First-principles data

ZnInGaO4 in R3m, Mn on Zn's site, ordered model, charge +3, 2 unpaired electrons, no free-carrier scattering, averaged over directions by PBEsol (partly with r2SCAN force constants) + T-matrix and Boltzmann transport (remark: the same calculation in r2SCAN missed its lab check on dopants that give free carriers; the defect's scattering is probably a little low; leaves out scattering by the defect's spin or reorientation; the real, disordered material conducts heat much less well) → threshold defect concentration (lowering the lattice thermal conductivity at 300 K by 10%) 1.7e+19 cm⁻³, threshold defect concentration (lowering the lattice thermal conductivity at 300 K by 50%) 4e+20 cm⁻³
wurtzite GaN in P63mc, interstitial Cl, charge +1, no free-carrier scattering, averaged over directions by r2SCAN + T-matrix and Boltzmann transport (remark: this method missed its lab check on dopants that give free carriers; the defect's scattering is probably a little low) → threshold defect concentration (lowering the lattice thermal conductivity at 300 K by 10%) 1.8e+18 cm⁻³, threshold defect concentration (lowering the lattice thermal conductivity at 300 K by 50%) 3.1e+19 cm⁻³
zinc-blende InP in F-43m, interstitial Ni, charge +1, 1 unpaired electron, no free-carrier scattering by PBEsol (partly with r2SCAN force constants) + T-matrix and Boltzmann transport (remark: the same calculation in r2SCAN missed its lab check on dopants that give free carriers; the defect's scattering is probably a little low; leaves out scattering by the defect's spin or reorientation; from a small supercell, whose images affect the defect strongly; sensitive to a small gap between the defect's levels) → threshold defect concentration (lowering the lattice thermal conductivity at 300 K by 10%) 2.6e+18 cm⁻³, threshold defect concentration (lowering the lattice thermal conductivity at 300 K by 50%) 4.6e+19 cm⁻³
3C-SiC, Li substitutional on Si, q = -1, 2 unpaired spins, without phonon-carrier scattering by HSE06 (partly with r2SCAN force constants) + T-matrix and Boltzmann transport (remark: the same calculation in r2SCAN missed its lab check on dopants that give free carriers; the defect's scattering is probably a little low; leaves out scattering by the defect's spin or reorientation; may not be converged in the phonon mesh; rough, as its electronic state depends on the k-points) → threshold defect concentration (lowering the lattice thermal conductivity at 300 K by 10%) 4.8e+18 cm⁻³, threshold defect concentration (lowering the lattice thermal conductivity at 300 K by 50%) 7.3e+19 cm⁻³